Computed values

compound & case & method & remark & E$_{vac}$ at the face with positive polarisation charge referenced to E$_{vac}$ at the face with negative polarisation charge [eV] \\
\hline
isolated GaN(0001) slab of 2 cation planes built from the P6_3mc wurtzite phase & 2×2 periodicity, ion pairs adsorbed at 3 per 35 Å², OH⁻ on the positive side and H⁺ on the negative side & r²SCAN+rVV10 & not checked against measurements; sensitive to the arrangement of H & 2.33 \\